DFT results

Crystal  Symmetry  Theory  Modulus of rigidity [GPa]  E [GPa]
Zr6AuBi2  #189  r2SCAN+rVV10  58  149
Ag7MnTiV7O8F32  #1  r2SCAN  11  29
KBa7Bi2SbTe3  #1  r2SCAN+rVV10  17  43
IrPd4Pt19Cu8  #65  r2SCAN  86  230
Na2VO3  #36  r2SCAN  25  64
PtTh2N2  #164  r2SCAN+D4  51  136
Mn5Ge2  #72  r2SCAN  53  100
Sc5RuS4  I4/m  r2SCAN  48  121
NaTa2In  #129  PBEsol  20  52
K3WO5  #62  r2SCAN+U  13  34
NbO(PO4)  #14  r2SCAN  50  117
Ba4CaO4  I4/m  r2SCAN  29  70